Simulation summary

Calculations on In2Ga3Al3N8 [P3m1] with PET-OMat-S (machine-learned potential) yield an elastic constant C44 of 78.98 GPa, a Poisson's ratio (Hill average) of 0.256, a Vickers hardness (empirical estimate) of 13.99 GPa, a longitudinal speed of sound in a polycrystal of 7.295 km/s, a transverse speed of sound in a polycrystal of 4.176 km/s and an elastic Debye temperature of 597.7 K.
With DFT (PBEsol), we obtain for Ti3MnPt12 intermetallic [Im-3m] (with the lattice vectors of MnCr3Pt12) an elastic constant C44 of 163.7 GPa, a largest spin moment on one atom of 3.999 μB, a Poisson's ratio (Hill average) of 0.307, a longitudinal speed of sound in a polycrystal of 5.034 km/s, a transverse speed of sound in a polycrystal of 2.654 km/s and an elastic Debye temperature of 362.9 K.
With SevenNet-l3i5 (machine-learned potential), we obtain for Sn2Ge2Si3 [R3m] an elastic constant C44 of 21.77 GPa, a Poisson's ratio (Hill average) of 0.318, a Vickers hardness (empirical estimate) of 3.907 GPa, a longitudinal speed of sound in a polycrystal of 4.703 km/s, a transverse speed of sound in a polycrystal of 2.429 km/s and an elastic Debye temperature of 276.0 K.
Calculations on the strontium tungsten fluoride SrWF6 [R-3m] with DFT-LDA (remark: doubtful: the cell is unstable against strain in DFT) yield an elastic constant C44 of 16.55 GPa, a Poisson's ratio (Hill average) of 0.395, a longitudinal speed of sound in a polycrystal of 4.497 km/s, a transverse speed of sound in a polycrystal of 1.870 km/s and an elastic Debye temperature of 271.2 K.